| Crystal | Symmetry | Method | Remark | Result |
|---|---|---|---|---|
| AuNiTi<sub>2</sub> | P4mm | PET-OMat-S (machine-learned potential) | - | E<sub>form</sub> -0.38 eV/atom |
| AlLaB<sub>2</sub>O<sub>6</sub> | R-3 | r2SCAN+D3(BJ)-ATM | - | hole effective mass m<sub>h</sub>* harmonically averaged over directions 2.405 m_0 |
| Zn<sub>5</sub>S<sub>2</sub>SeTe<sub>2</sub> | R3m | rMS-RPBEl | doubtful: it includes the strain energy of another functional's geometry | E<sub>form</sub> -0.52 eV/atom |
| Te<sub>2</sub>SbAsI<sub>2</sub> | Pm | AFQMC | - | energy of cohesion 2.396 eV/atom |